Computed values

crystal; system; theory; remark; result
phosphosilicate glass with one P to eight Si (modelled as Si32P4O74); reaction P-O + H2 → P-H + H-O of one molecule with one P-O bond, at one 1.57 Å bond picked as typical, with the attacked P bonded to 4 O, and the leaving O to 1 P and 1 Si at an angle of 153° to the bond, with the molecule beside it, before it reacts; r²SCAN+rVV10; the glass is a bond-switching model; "net atomic charge on the attacked P (Bader) 3.78 e; Bader charge on the leaving O atom -1.61 e; Bader charge of the molecule-derived attacking H 0.03 e; atoms-in-molecules (AIM) net charge of the transferred hydrogen -0.02 e"
BPSG with an atomic ratio B:P:Si = 3:2:14 (modeled as Si₂₈B₆P₄O₇₅); reaction P=O + HF → P(F)-OH of one molecule with one P=O bond, at one 1.45 Å bond picked for a low transition state, with the attacked P bonded to 4 O, and the double bond's O to 1 P, at the transition state; r²SCAN+rVV10; "the glass is a bond-switching model; other bonds change too; the highest of 2 saddles; a higher saddle may lie on the way"; "net atomic charge on the attacked P (Bader) 3.77 e; Bader charge of the double-bond O -1.40 e; Bader charge on the F atom of the molecule -0.83 e; atoms-in-molecules (AIM) net charge of the transferred hydrogen 0.68 e"